Calculated properties

V$_6$FePd (space group Pm$\bar{3}$) by SevenNet-l3i5 (machine-learned potential) => volume 13.2 Å³/atom
LaMgSi (space group I4$_1$md) by DFT-PBE => volume 25.8 Å³/atom
In$_2$CS (space group P3m1), +2% biaxial strain in the (0001) plane by DFT-PBE => volume 22.1 Å³/atom
Cd$_2$Zn$_6$S$_7$Se (space group Cm), +1.5% biaxial strain in the (010) plane by DFT-PBEsol => volume 21.3 Å³/atom
In$_6$P$_3$As$_2$Sb (space group P3m1), -1% biaxial strain in the (0001) plane by GFN1-xTB (tight binding) => volume 27.8 Å³/atom
TaTi$_3$Si$_4$ (space group Pmmm), +0.5% biaxial strain in the (100) plane by PET-OMat-S (machine-learned potential) => volume 15.1 Å³/atom
BaPbTi$_2$O$_6$ (space group Pmm2) by DFT-PBE => volume 14.0 Å³/atom
SnGeSiN$_4$ (space group P2$_1$/m), -3% biaxial strain in the (001) plane by MACE-MPA-0+D3(BJ) (machine-learned potential) => volume 12.7 Å³/atom